DFT results

compound & symmetry & case & method & remark & CBM effective mass [m₀] \\
\hline
monoclinic AlGa3S4I4 & Cm & - & EV93 & doubtful & 0.50 \\
marcasite iron disulphide & Pnnm & +2.4% uniaxial deformation along [010], cell otherwise fixed & TPSS & - & 1.58 \\
monoclinic C6H18Cl4P2Si & P2_1/c & external pressure of 1 GPa & r2SCAN+D3(BJ) & doubtful & 2.46 \\
Al2GaPAs2 & Imm2 & +2.25% shear strain between [100] and [001] & LDA & doubtful: the differences between the cells may be largely numerical noise or rounding & 0.32 \\